Calculated properties

compound, symmetry, theory, remark, result
Ba₃CdTa₂O₉, P3̄m1, r2SCAN with HSE06 band edges, -, p-type Fermi-level pinning energy relative to the valence band maximum 1.75 eV; n-type doping limit (E_CBM − EF) 1.35 eV
LaAs2, Cc, r2SCAN with HSE06 band edges, -, p-type Fermi-level pinning energy relative to the valence band maximum -0.19 eV
WMoSe₄, Cmm2, r2SCAN+rVV10 with HSE06 band edges, only lower bounds, p-type Fermi-level pinning energy relative to the valence band maximum -1.44 eV; n-type doping limit (E_CBM − EF) -0.80 eV
MgCdSn2As4, I-4, r2SCAN+rVV10 with HSE06 band edges, -, p-type Fermi-level pinning energy relative to the valence band maximum 0.23 eV; n-type doping limit (E_CBM − EF) -0.46 eV
Zn5SeS4, I-4m2, r2SCAN with HSE06 band edges, -, p-type Fermi-level pinning energy relative to the valence band maximum -0.35 eV; n-type doping limit (E_CBM − EF) 0.11 eV
Mg₂SnSiAs₄, I4̄, r2SCAN+rVV10 with HSE06 band edges, -, p-type Fermi-level pinning energy relative to the valence band maximum 0.44 eV; n-type doping limit (E_CBM − EF) 0.25 eV
RhSnS, P2₁/c, r2SCAN with HSE06 band edges, only lower bounds, p-type Fermi-level pinning energy relative to the valence band maximum -0.33 eV; n-type doping limit (E_CBM − EF) -0.81 eV
Sr2NbN3, C2/c, r2SCAN with HSE06 band edges, only lower bounds, p-type Fermi-level pinning energy relative to the valence band maximum 0.60 eV; n-type doping limit (E_CBM − EF) -0.29 eV